Calculated properties

- C13H14BrNO [P21]: r2SCAN+rVV10 calculated smallest direct band-gap energy Eg,dir 3.53 eV